{"compound": "NbCrN", "space_group": "P4/nmm", "method": "DFT (PBEsol)", "near-Fermi-level density of states (DOS, window half-width ≈ 0.2 eV) [states/eV per atom]": 0.387, "arithmetic mean of the Voigt and Reuss shear moduli [GPa]": 175.0, "E_Hill [GPa]": 441.1, "C11 [GPa]": 566.9, "C12 [GPa]": 267.6, "C13 [GPa]": 141.8}
{"compound": "AuPd2Mn", "space_group": "Fm-3m, cubic", "method": "DFT (PBEsol)", "near-Fermi-level density of states (DOS, window half-width ≈ 0.2 eV) [states/eV per atom]": 0.258, "Fermi-surface average of vF [10⁵ m/s]": 6.903, "spin polarisation in the vicinity of the Fermi level [%]": 5.72, "largest local spin magnetic moment μ_spin [Bohr magnetons]": 3.881}
{"compound": "SnGaFeZr6", "space_group": "P-6, hexagonal", "system": "under biaxial strain of -3% in the (0001) plane", "method": "DFT (PBEsol)", "near-Fermi-level density of states (DOS, window half-width ≈ 0.2 eV) [states/eV per atom]": 1.258, "strain energy per atom [meV per atom]": 15.02, "average in-plane stress (tensile positive) [GPa]": -3.429}
{"compound": "Mg4CeNdSi4", "space_group": "I4/mmm", "system": "+2.25% shear strain between [110] and [001]", "method": "MS-PBEl", "near-Fermi-level density of states (DOS, window half-width ≈ 0.2 eV) [states/eV per atom]": 0.691, "spin polarisation in the vicinity of the Fermi level [%]": 57.52, "largest local spin magnetic moment μ_spin [Bohr magnetons]": 2.841}
{"compound": "ordered TiSbTe0.5Se0.5", "space_group": "Imm2, orthorhombic", "system": "external pressure of 0.5 GPa", "method": "r²SCAN+rVV10", "near-Fermi-level density of states (DOS, window half-width ≈ 0.2 eV) [states/eV per atom]": 0.196}
{"compound": "ordered YAs0.25Sb0.75", "space_group": "Cmmm, orthorhombic", "method": "hybrid DFT (HSE06)", "near-Fermi-level density of states (DOS, window half-width ≈ 0.2 eV) [states/eV per atom]": 0.083}
{"compound": "Pb3ZnSTe3", "space_group": "R3m", "system": "on the lattice of Hg3ZnSTe3", "method": "hybrid DFT (HSE06)", "near-Fermi-level density of states (DOS, window half-width ≈ 0.2 eV) [states/eV per atom]": 0.070}
{"compound": "Al5Cu2NiCoRu", "space_group": "Amm2, orthorhombic", "system": "-3.6% uniaxial deformation along [001]", "method": "DFT (r2SCAN)", "near-Fermi-level density of states (DOS, window half-width ≈ 0.2 eV) [states/eV per atom]": 0.236, "spin polarisation in the vicinity of the Fermi level [%]": 10.61, "largest local spin magnetic moment μ_spin [Bohr magnetons]": 0.698}
{"compound": "Cr4W4Ta", "space_group": "I4/mmm, tetragonal", "system": "under biaxial strain of -2% in the (001) plane", "method": "DFT (PBEsol)", "near-Fermi-level density of states (DOS, window half-width ≈ 0.2 eV) [states/eV per atom]": 0.537, "strain energy per atom [meV per atom]": 18.38, "average in-plane stress (tensile positive) [GPa]": -10.96}
{"compound": "MoTa", "space_group": "Fd-3m, cubic", "method": "DFT (LDA)", "near-Fermi-level density of states (DOS, window half-width ≈ 0.2 eV) [states/eV per atom]": 0.655, "arithmetic mean of the Voigt and Reuss shear moduli [GPa]": 79.44, "E_Hill [GPa]": 216.1, "C11 [GPa]": 407.6, "C12 [GPa]": 183.2, "C44 [GPa]": 62.88}
{"compound": "RuRbS2", "space_group": "C2/c, monoclinic", "system": "external pressure of 3 GPa", "method": "hybrid DFT (HSE06)", "remark": "doubtful: the average over energy may be far from the value at the Fermi level itself, and can even change the other way", "near-Fermi-level density of states (DOS, window half-width ≈ 0.2 eV) [states/eV per atom]": 0.176}
{"compound": "Ru2B3", "space_group": "P6_3/mmc, hexagonal", "system": "external pressure of 10 GPa", "method": "vdW-DF-cx", "near-Fermi-level density of states (DOS, window half-width ≈ 0.2 eV) [states/eV per atom]": 0.198}